Crystal; Case; Theory; Remark; E(+1/-1) − E_V, with E_V of amorphous InGaZn4O7 [eV]
F_i near the a-HfO2/a-InGaZn4O7 interface; 4.6 Å into the amorphous HfO2 from interface 1, bonded to 2 Hf at charge +1, bonded to 3 Hf at charge -1; r²SCAN; "one site in one model; includes a wider rearrangement of the stack; involves a charge at which the stack's own anions bond to each other; its depth differs with its charge; the same calculation in HSE06 missed its lab check"; 0.53